{"compound": "Cd7SSe4Te2", "space_group": "R-3m, No. 166", "method": "r2SCAN", "atomic volume [Å^3/atom]": 24.1}